Formula	Symmetry	Method	Volume [Å³/atom]
MgH2F6	C2/c	r2SCAN	11
CsEuMgTe3	Cmcm	r2SCAN+rVV10	39
Ba3AgZn	C2/m	r2SCAN	44
CaIn2Ge	P4/mmm	r2SCAN	24